With r2SCAN meta-GGA, we obtain for a ZrRu2Si2(001) slab in I4/mmm, tetragonal an adsorption energy of whole H2 in r2SCAN of -0.28 eV.
With r2SCAN meta-GGA, we obtain for a GeIrO4(010) slab in Cmmm, orthorhombic an adsorption energy of whole H2 in r2SCAN of -0.09 eV.
With r2SCAN meta-GGA, we obtain for a La3AlO(100) slab in Pm-3m, cubic an adsorption energy of whole H2 in r2SCAN of -0.21 eV.
Calculations on the (001) surface plane of potassium osmate (K2OsO4) in I4/mmm, tetragonal with r2SCAN meta-GGA yield an adsorption energy of whole H2 in r2SCAN of -0.07 eV.
With r2SCAN meta-GGA, we obtain for a Li6Mg5Ni14Cu4Bi16(0001) slab in R-3m, rhombohedral an adsorption energy of whole H2 in r2SCAN of -0.21 eV.
With r2SCAN meta-GGA, we obtain for a ScTaC2(100) slab in I41/amd, tetragonal an adsorption energy of whole H2 in r2SCAN of -0.13 eV.
Calculations on the (100) surface of K2Nb6P3S6 in Pmc21 with r2SCAN meta-GGA yield an adsorption energy of whole H2 in r2SCAN of -0.15 eV.
Calculations on a Ru4Zn2Si3(110) slab in I4/mmm, tetragonal with r2SCAN meta-GGA yield an adsorption energy of whole H2 in r2SCAN of -0.80 eV.
Calculations on a NiCu4Al(0001) slab in P-6, hexagonal with r2SCAN meta-GGA yield an adsorption energy of whole H2 in r2SCAN of -0.26 eV.
Calculations on an InRh12Sb10Se13(10-11) slab in P3, trigonal with r2SCAN meta-GGA yield an adsorption energy of whole H2 in r2SCAN of -0.61 eV.
Calculations on a half-Heusler ScPtSb(100) slab with r2SCAN meta-GGA yield an adsorption energy of whole H2 in r2SCAN of -0.19 eV.
Calculations on a ScHf4TaO12(010) slab in Cmm2, orthorhombic with r2SCAN meta-GGA yield an adsorption energy of whole H2 in r2SCAN of -0.25 eV.
Calculations on a Mg2SnGeAs4(102) slab in I-42m, tetragonal with r2SCAN meta-GGA yield an adsorption energy of whole H2 in r2SCAN of -0.10 eV.
With r2SCAN meta-GGA, we obtain for a BaTiN2(010) slab in Cmce, orthorhombic an adsorption energy of whole H2 in r2SCAN of -0.12 eV.
With r2SCAN meta-GGA, we obtain for the (001) surface of RhSiTe in Pbca an adsorption energy of whole H2 in r2SCAN of -0.22 eV.
Calculations on a KSiON(010) slab in Cmce, orthorhombic with r2SCAN meta-GGA yield an adsorption energy of whole H2 in r2SCAN of -0.09 eV.